Formula; Space group; System; Functional; Atomic magnetic moment of carbon [μ_B]
Co; Fm-3m; adsorbed atomic C on the (111) surface, unreconstructed, with the B step (close-packed, with a triangular microfacet), on the vicinal (332) surface with terraces 11.3 Å wide, one C per 7.3 Å of step, with C at the step, bonded to 1 Co of the step's foot, 2 Co of the terrace and 2 Co of the step's edge; r2SCAN+rVV10 on rescaled PBEsol geometries; 0.1